Computed values

Q: What does DFT-PBEsol give for Cd3HgSeTe3 (R3m)?
A: The heat of formation is -0.35 eV atom⁻¹.

Q: What does DFT-HSE06 give for In4GaP2As3 (R3m) (remark: doubtful: it includes the strain energy of another functional's geometry)?
A: The heat of formation is -0.35 eV atom⁻¹.

Task: estimate the MACE-MPA-0 (machine-learned potential) result for Hf2Nb3V3S12 (P1).
Answer: heat of formation -0.97 eV atom⁻¹

Task: estimate the MS-PBEl result for CdGaSbSe (R3m).
Answer: heat of formation -0.35 eV atom⁻¹

Q: What does TM give for Hg5Cu (P4/mmm)?
A: The heat of formation is 0.07 eV atom⁻¹.

Task: estimate the r²SCAN+rVV10 result for Mg2Zn2Se3Te (R3m).
Answer: heat of formation -1.04 eV atom⁻¹

Q: What does DFT (LDA) give for KNN (Pm) (remark: doubtful: it includes the strain energy of another functional's geometry)?
A: The heat of formation is -2.89 eV atom⁻¹.

Task: estimate the PET-MAD-S 1.6 (machine-learned potential) result for As2Te5 (Fdd2).
Answer: heat of formation 0.07 eV atom⁻¹